First-principles data

Within PBEsol, Sc$_3$Y$_2$N$_5$ (I4/mmm) is found to have a G$_{Hill}$ of 141.3 GPa, a polycrystalline Young's modulus (Hill) of 339.2 GPa, a C11 of 376.7 GPa, a C12 of 96.93 GPa, a C13 of 91.92 GPa and a C33 of 383.3 GPa.

Neutral Zn$_{Cd}$ in ordered Cd$_{0.25}$Zn$_{0.75}$S (P-43m) (32-atom cell, from the pure elements) was studied in PET-OMAD-S (machine-learned potential), where its ΔE$_f$ equals -0.46 eV.

Neutral Ni$_{Ge}$ in ordered NiGe$_{0.5}$Si$_{0.5}$ (P2$_1$/m) (32-atom cell, from the pure elements) was studied in PBE, where its ΔE$_f$ equals 1.13 eV.

Al$_4$AsPBi$_2$ (Pm) was studied in PBE, where its alloy formation enthalpy from the R3m parent compounds Al$_2$AsBi and Al$_2$PBi equals 1.483 meV atom⁻¹.

Within SCAN, Ni substituting for Pt in L12 PtAu3 (Pm-3m) (1 in 8) (remark: doubtful: it includes the strain energy of another functional's geometry) is found to have a substitution energy E$_{sub}$ of 0.18 eV.

Within PBE, the (110) facet of NbVO$_4$ (I4$_1$md) (9.4 Å film) (remark: doubtful: it includes the strain energy of another functional's geometry) is found to have a surface energy γ of 0.80 J m-2.

The (100) surface of TaMnGe4 (C2/m) (12.4 Å film) was studied in PBEsol, where its electron work function equals 4.59 eV.

Within LDA, Sn$_2$GeC$_3$Si$_4$ (Cm) is found to have a theoretical E$_g$ of 0.00 eV.

Al$_9$NbTi$_2$ (P-1) was studied in revPBE, where its near-Fermi-level density of states (DOS, window half-width ≈ 0.4 eV) equals 0.359 states/eV per atom.

yttrium nickel borocarbide (Fmmm) was studied in SevenNet-0 (machine-learned potential), where its volume per atom equals 10.9 A^3/atom.

Within PBE, Zr$_{Ti}$ in TiTaCN (P4/mmm) (1 in 8) (remark: doubtful) is found to have a substitution energy E$_{sub}$ of 0.33 eV.

Within PBEsol, Al$_6$O (R-3m) is found to have a ΔH$_f$ of -0.41 eV atom⁻¹.

Within r2SCAN, TaCrMoC3 (P3m1) (under +1% of biaxial strain in the (0001) plane) is found to have a near-Fermi-level density of states (DOS, window half-width ≈ 0.4 eV) of 0.409 states/eV per atom, a spin polarization near the Fermi level of 8.24 % and a largest single-site spin moment (m$_{max}$) of 2.050 μB.

Within r2SCAN, the (010) surface of VWSi4 (Cmmm) (7.8 Å film) is found to have a surface energy γ of 2.41 J m-2.

The (311) facet of bcc vanadium (6.8 Å film) was studied in PBE, where its near-Fermi-level density of states (DOS, window half-width ≈ 0.2 eV) equals 1.552 states/eV per atom.

Within LDA, Al$_{Ti}$ in TiGeO$_4$ (Pnc2) (1 in 4) is found to have a substitution energy E$_{sub}$ of 2.66 eV.